Simulation summary

HSE06@PBE run on PbCaHf2O6 (lead calcium hafnium oxide) (space group P4/mmm, No. 123) finished: calculated energy gap = 4.42 eV
r²SCAN run on ordered Sc0.6Al0.4N (space group Immm, No. 71), +1.5% [100]/[001] shear strain finished: calculated energy gap = 0.97 eV
r²SCAN run on CdPbO3 (space group Pm-3m) finished: calculated energy gap = 0.00 eV
r²SCAN run on AlLi (space group P-6m2) finished: calculated energy gap = 0.00 eV [lab value: AlLi (NaTl type, Fd-3m): band gap 0 eV (metallic, no gap)]